Computed values

Q: What does hybrid DFT (HSE06) give for a Ga vacancy near the interface of pseudomorphic Al0.5Ga0.5N on GaN(0001) (6.2 Å into the GaN from interface 1, the Ga face, (0001), of GaN against Al0.5Ga0.5N, at a site bonded to 4 N) (remark: one site in one model; this method missed its lab check)?
A: The isotropic N-14 hyperfine coupling of the atom with the most spin (charge state -2) is 38.4 MHz.

Task: estimate the hybrid DFT (HSE06) result for near-interfacial V_O (N added) in Si4O5N2/Si(001) (in the amorphous Si4O5N2, 0.3 Å away from interface 1) (remark: one site in one model; this method missed its lab check).
Answer: isotropic N-14 hyperfine coupling of the atom with the most spin (charge state 0) 19.5 MHz